When In2SnSe4 (space group C2/m) is calculated with r²SCAN+rVV10, the ε′(633 nm) is 13 and the optical dielectric constant (imaginary part, 633 nm) is 5.5.